We ran r2SCAN+U on Rb₂PbPu₃O₁₂ (P1̄, no. 2) and found that its electrons per atom (filled shells, Pu 6d) is 1.6, its band centre from the valence band top (filled shells, Pu 6d) is -3.59 eV, its electrons per atom (filled shells, Pu 5f) is 4.8, its band centre from the valence band top (filled shells, Pu 5f) is -2.00 eV, its electrons per atom (filled shells, O 2p) is 4.5 and its band centre from the valence band top (filled shells, O 2p) is -2.43 eV.

When CaTiPt₂Al (I4̄m2, no. 119) is calculated with r²SCAN, the electrons per atom (filled shells, Ti 3d) is 2.8, the band centre from the Fermi level (filled shells, Ti 3d) is -2.45 eV, the electrons per atom (filled shells, Pt 5d) is 9.0, the band centre from the Fermi level (filled shells, Pt 5d) is -4.10 eV, the electrons per atom (filled shells, Al 3p) is 2.4 and the band centre from the Fermi level (filled shells, Al 3p) is -3.52 eV.

When Zr₈Zn (I4/mmm, no. 139) is calculated with r²SCAN, the electrons per atom (filled shells, Zr 4d) is 3.2, the band centre from the Fermi level (filled shells, Zr 4d) is -1.32 eV, the electrons per atom (filled shells, Zn 3d) is 9.9 and the band centre from the Fermi level (filled shells, Zn 3d) is -6.75 eV.

We ran r2SCAN+rVV10 on C₈H₆N₃NaO₂ (C2/c, no. 15) and found that its electrons per atom (filled shells, H 1s) is 0.7 and its band centre from the valence band top (filled shells, H 1s) is -5.77 eV.

When BaPr2CuO5 (P4/mbm) is calculated with r2SCAN+U, the electrons per atom (filled shells, Ba 5p) is 5.9, the band centre from the valence band top (filled shells, Ba 5p) is -11.69 eV, the electrons per atom (filled shells, Pr 5d) is 1.3, the band centre from the valence band top (filled shells, Pr 5d) is -2.77 eV, the electrons per atom (filled shells, Cu 3d) is 9.2 and the band centre from the valence band top (filled shells, Cu 3d) is -4.05 eV.

When Sc₂Pt₂Al (C2/c, no. 15) is calculated with r²SCAN, the electrons per atom (filled shells, Sc 3d) is 1.7, the band centre from the Fermi level (filled shells, Sc 3d) is -2.41 eV, the electrons per atom (filled shells, Pt 5d) is 9.0, the band centre from the Fermi level (filled shells, Pt 5d) is -4.12 eV, the electrons per atom (filled shells, Al 3p) is 2.6 and the band centre from the Fermi level (filled shells, Al 3p) is -3.19 eV.

We ran r2SCAN+U+rVV10 on Rb6Mn3Br14 (P3) and found that its electrons per atom (filled shells, Rb 4p) is 6.0, its band centre from the Fermi level (filled shells, Rb 4p) is -9.47 eV, its electrons per atom (filled shells, Mn 3d) is 5.2, its band centre from the Fermi level (filled shells, Mn 3d) is -3.31 eV, its electrons per atom (filled shells, Br 4p) is 5.6 and its band centre from the Fermi level (filled shells, Br 4p) is -1.63 eV.

When RbNpO₂(CO₃) (Pmn2₁, no. 31) is calculated with r2SCAN+U, the electrons per atom (filled shells, Rb 4p) is 6.0, the band centre from the valence band top (filled shells, Rb 4p) is -10.14 eV, the electrons per atom (filled shells, Np 6d) is 1.5, the band centre from the valence band top (filled shells, Np 6d) is -4.29 eV, the electrons per atom (filled shells, Np 5f) is 3.9 and the band centre from the valence band top (filled shells, Np 5f) is -1.22 eV.